First-principles data

compound	symmetry	system	theory	remark	result
Sb3Al3P5As	Pmm2	-	GGA-PBE	-	near-Fermi-level density of states (DOS, window half-width ≈ 0.4 eV) 0.372 states/eV per atom
strontium platinum antimonide (SrPtSb)	P-6m2	-	GGA-PBEsol	without LO-TO splitting	highest-frequency Γ mode without LO–TO splitting 192 cm⁻¹
GeSiO4	F-43m	-	GGA-PBE	-	lattice parameter a 7.731 angstrom; mass per unit volume 2.368 g/cm³; mean nearest-neighbour (NN) spacing 1.636 angstrom
FeBC	P-6m2	-	GGA-PBE	-	V/N 8.0 Å^3/atom
PbSnSTe	R3m	+2.4% biaxial strain in the (11-20) plane	GGA-PBE	-	ε_zz (z normal to the (11-20) plane) -1.576 %
SiPb	I-4m2	-	PW91	-	ΔE_f 0.55 eV atom⁻¹
Mg7Ta intermetallic	Fm-3m	+1% uniaxial strain along [001]	EAM (force field)	-	V/N 21.9 Å^3/atom
Cd3MnAs2I2	P3m1	-	MACE-MPA-0 (machine-learned potential)	without LO-TO splitting	highest-frequency Γ mode without LO–TO splitting 253 cm⁻¹